First-principles data

Co substituting for Al at the (211) twin boundary in θ-CuAl2, number of solute atoms per unit GB area = 1.36 nm⁻² by r2SCAN (remark: not checked against measurements; may include another fault beside the boundary) => minimum E_seg with respect to an equivalent bulk CuAl₂ site (negative if bound) -0.75 eV